Simulation summary

Within HSE06, interstitial O in Ba2Sc2(B2O5)(BO3)2 (C2/c) (remark: further charges may be stable) is found to have a transition level above valence band (0/-2) of 2.38 eV and a transition level below conduction band (0/-2) of 2.94 eV. A neutral vacant S site in BaPdS2 (Cmcm) (μ_S at the S-rich limit) was studied in r²SCAN+rVV10, where its unrelaxed formation energy equals 2.68 eV and its change of net moment equals 0.0 μB. The (110) surface of Nb5Se4 (I4/m) (Se-terminated, with Nb beneath) was studied in r²SCAN, where its outer atoms move out from slab middle (Se) equals 0.02 Å. The (20-1) surface of La2SiO5 (C2/c) (terminated by a half-occupied layer of O, with O beneath, from the bulk band edges) was studied in HSE06, where its electron affinity equals 0.66 eV. Y4C5 (Pbam) was studied in r²SCAN, where its nearest neighbours (C–C) equals 1.32 Å and its nearest neighbours (Y–C) equals 2.41 Å. Cd on Al's site in AgCd2AlO4 (I-42m) was studied in r²SCAN with HSE06 band edges, where its unpaired electrons (charge 0) equals 1 and its unpaired electrons (charge -1) equals 0.00. The (101) surface of Sc2RuIn (P4/mmm) (terminated by a half-occupied layer of Ru, with Sc beneath) was studied in r²SCAN, where its surface energy equals 1.64 J/m2. Within r²SCAN, electron self-trapping in LaPS (Pnma) (remark: no self-trapped carrier was found) is found to have a trapping energy of 0.00 eV. A vacant O site in Ca2SiB2O7 (P-42_1m) (8f site at (0.08, 0.18, 0.81)) was studied in r²SCAN with HSE06 band edges (remark: further charges may be stable), where its transition level above valence band (+2/0) equals 3.58 eV, its transition level below conduction band (+2/0) equals 4.15 eV, its transition level above valence band (0/-1) equals 6.18 eV, its transition level below conduction band (0/-1) equals 1.54 eV, its transition level above valence band (-1/-2) equals 6.52 eV and its transition level below conduction band (-1/-2) equals 1.20 eV. Within r²SCAN, the (001) surface of Y5Si4 (Pnma) (ending in 4 Y over Si) is found to have a work function of 2.96 eV. Within HSE06, the (0001) surface of ordered W0.25Mo0.75Se2 (P-6m2) (Se-terminated, with Mo, Se, Se and W beneath, from the bulk band edges) is found to have an electron affinity of 3.94 eV. Within HSE06, Ba-site La in Ba3NF3 (P2_1/m) (2e site (0.08, 0.25, 0.37)) is found to have a transition level above valence band (+1/0) of 2.26 eV and a transition level below conduction band (+1/0) of 0.01 eV.